Zn-site Hg in cubic YScAgZn (F-43m) (on 1 of 8 sublattice sites) was studied in optB88-vdW, where its density of states within about 0.4 eV of the Fermi energy equals 0.969 states/eV per atom.

Within r2SCAN meta-GGA, a neutral native Mg interstitial in orthorhombic MgZn₆Ga₂ (Immm) (27 atoms/cell) is found to have a density of states within about 0.4 eV of the Fermi energy of 0.262 states/eV per atom.

A 2D form of rhombohedral ZnPS₃ (R-3) (1 ML) was studied in rev-vdW-DF2, where its ionisation energy equals 6.21 eV.

A (001) slab of BaMg₂Au (approximately 13 Å thick, indexed in the unit cell of the ordered structure) was studied in rev-vdW-DF2, where its density of states within about 0.2 eV of the Fermi energy equals 0.571 states/eV per atom.